* NbRu2Al (Fm-3m), Bi substituting for Nb, 1 in 8: PBEsol density of states within about 0.4 eV of the Fermi level 0.115 states/eV per atom
* Cu4AgCa2As3 (P-4m2): r2SCAN+D4 density of states within about 0.4 eV of the Fermi level 0.283 states/eV per atom
* Cr5MnSi2 (P-4m2), neutral Mn vacancy, 32-atom cell: HSE06 density of states within about 0.4 eV of the Fermi level 0.506 states/eV per atom
* Cu4AgF8 (C2/m), neutral Cu-site vacancy (V(Cu)) (site 1 of 2), 26-atom host supercell: r2SCAN+rVV10 density of states within about 0.4 eV of the Fermi level 0.230 states/eV per atom, spin polarisation near the Fermi level -63.28 %, net spin moment of the cell 7 μB, largest spin moment on one atom 0.773 μB
* Ag15In4Sb (P4/mmm), neutral In vacancy (site 2 of 2), 40-atom cell: WC density of states within about 0.4 eV of the Fermi level 0.297 states/eV per atom
* CuZrSc4 (P4/mmm): r2SCAN density of states within about 0.4 eV of the Fermi level 1.228 states/eV per atom
* Nb3AsSe3 (P6_3/m), Pb substitutional on As (Pb(As)), 1 out of 4: SG4 density of states within about 0.4 eV of the Fermi level 0.476 states/eV per atom
* CaRuBi2O8 (P2/m): HSE06 density of states within about 0.4 eV of the Fermi level 0.206 states/eV per atom